1. Al₃Ni₂Ti [P4/mmm, no. 123]: DFT-PBEsol bulk resistivity at room temperature 15.1 μΩ·cm
2. Sc₆Mg₂BO [Fm-3m, no. 225]: DFT-PBEsol (remark: doubtful) bulk resistivity at room temperature 225.0 μΩ·cm
3. CuLa₃N [P4/mmm, no. 123]: DFT-PBEsol bulk resistivity at room temperature 42.7 μΩ·cm
4. Mo₅Hf [P4/mmm, no. 123]: DFT (r2SCAN) bulk resistivity at room temperature 6.5 μΩ·cm
5. VWSiGe₃ [Amm2, no. 38]: DFT-PBEsol bulk resistivity at room temperature 16.4 μΩ·cm
6. ZrSc₃N₄ [Cmmm, no. 65], with the lattice vectors of Sc₃TiN₄: DFT (r2SCAN) bulk resistivity at room temperature 8.5 μΩ·cm
7. Au3Zn [P63/mmc]: DFT-PBEsol bulk resistivity at room temperature 9.1 μΩ·cm
8. Sc2Si3 [Fdd2]: DFT (r2SCAN) bulk resistivity at room temperature 47.8 μΩ·cm
9. Ca2Pd3Ag [R-3m]: DFT (r2SCAN) bulk resistivity at room temperature 10.2 μΩ·cm
10. Ir₃Re [P6₃/mmc, no. 194]: DFT (r2SCAN) bulk resistivity at room temperature 21.9 μΩ·cm
11. PdBaSb [P-6m2, no. 187]: DFT-PBEsol (remark: doubtful: two programs disagree under PBEsol) bulk resistivity at room temperature 34.9 μΩ·cm
12. TaYGe [P4/nmm, no. 129]: DFT (r2SCAN) bulk resistivity at room temperature 68.6 μΩ·cm